{"formula": "hexagonal GaN", "case": "N antisite on the Ga site (N_Ga), charge +3, spin 1/2, about Cs symmetry, nucleus: N with 3 Ga at 1.92 to 1.95 Å, with the most spin", "xc": "r2SCAN on HSE06 geometries", "remark": "in a test radical the isotropic part was over 25% off the all-electron value", "¹⁴N isotropic hyperfine coupling constant [MHz]": 57.5, "¹⁴N anisotropic hyperfine constant b (A∥ = a + 2b) [MHz]": 38.2}
{"formula": "beta-Si3N4", "sg": "P63/m", "case": "B on Si's site next to C on N's site, charge -1, spin 1/2, on the N site with 3 Si at a mean 1.73 Å, about Cs symmetry, nucleus: N with 1 B at 1.62 Å and 2 Si at 1.71 to 1.72 Å, 2.65 Å from the atom with the most spin, mean of 2 alike", "xc": "DFT-HSE06", "¹⁴N isotropic hyperfine coupling constant [MHz]": 7.51, "¹⁴N anisotropic hyperfine constant b (A∥ = a + 2b) [MHz]": 1.16, "quadrupolar coupling constant CQ for nitrogen-14 [MHz]": -2.51, "quadrupolar asymmetry parameter ηQ": 0.33, "net spin within the atom's Voronoi cell [electrons]": 0.020, "net s-electron spin within the atom's projector augmented-wave sphere [electrons]": 0.003}